First-principles data

Al4Te2SeS (space group P3m1); PBE+D3(BJ); density 3.704 g/cm³; mean distance to the nearest neighbour 2.517 Å; lattice constant a 3.860 Å; lattice constant c 16.47 Å; mean distance from the Al site to its 4 nearest neighbours 2.540 Å
MnFeCoNi5 (space group Pmm2), +3.6% biaxial strain parallel to (001), zero out-of-plane strain; PBE; calculated band gap 0.0 eV